Sc at the Σ11 (113)[1-10] symmetric tilt grain boundary in fcc Rh, substituting for Rh, 1.19 solute atoms per nm² by r²SCAN -> closest Sc-Rh approach 2.70 Å, Bader-analysis charge state of the scandium solute (negative = electrons gained) 1.60 e, grain boundary expansion relative to the clean boundary, measured along the boundary normal 0.03 Å